DFT results

Q: What does r²SCAN+U give for 2H-CuFeO₂ in P6₃/mmc?
A: The average Bader charge of Cu is 0.61 e, the average Bader charge of Fe is 1.91 e and the average Bader charge of O is -1.26 e.

Q: What does r²SCAN give for Ca₂InSn₂ in P4/mbm?
A: The worst-axis ρ0λ is 26.1 ×10⁻¹⁶ Ω m².

Task: estimate the r²SCAN+U result for Ba₂CrO₄ in P2₁/c.
Answer: pressure derivative of the band gap -31.0 meV/GPa, theoretical volume deformation potential of the band gap aV 1.93 eV, theoretical direct-gap volume deformation potential aV 1.67 eV, log-log slope of magnetic moment versus volume 0.07 and bulk modulus B 62.2 GPa

Task: estimate the r²SCAN result for Li₂CeHgSe₄ in P2/m.
Answer: theoretical direct band gap with SOC 0.26 eV

Task: estimate the HSE06 result for Li₃Ce₃InS₈ in R3̄m.
Answer: theoretical energy gap 1.26 eV

Q: What does r²SCAN+rVV10 shifted to the HSE06 gap give for ordered ZrSe₁.₅S₁.₅ in Pm?
A: The refractive index at 589 nm normal to the ab plane is 3.01, the refractive index at 589 nm for light polarized along b is 3.27 and the refractive index na at 589 nm is 3.47.

Task: estimate the r²SCAN result for HfMoAl in Pnma.
Answer: free-carrier plasma energy without interband screening 3.56 eV, lowest unscreened intraband plasma energy over electric-field directions 2.69 eV, lowest plasmon energy 18.46 eV, solar-weighted absorptance of an optically thick sample 44 %, daylight transmission at 10 nm thickness 22 % and width of the photon-energy range with hyperbolic dispersion 0.00 eV

Q: What does r²SCAN give for W5RuPt4 in P4/mmm?
A: The theoretical energy gap is 0.00 eV.

Q: What does r²SCAN+rVV10 give for BaSbF in P2₁/m?
A: The mean atomic volume is 28.8 Å3/atom.

Task: estimate the r²SCAN result for AgBi₂F₈ in C2/m.
Answer: maximum spin moment within an atomic sphere 0.56 Bohr magnetons

Task: estimate the HSE06 result for Ba₂YIrO₆ in Fm3̄m.
Answer: theoretical smallest valence-to-conduction band separation at the same k-point 1.25 eV

Task: estimate the r²SCAN+rVV10 result for MgHSe in C2/m.
Answer: intralayer electron effective mass 0.25 m₀, electron density-of-states effective mass 0.39 m₀, conduction band effective density of states Nc at room temperature 6.2e+18 per cm³, energy of the next conduction band above the lowest one 0.69 eV, hole effective mass mp* 3.8 m₀ and in-plane hole mass 3.4 m₀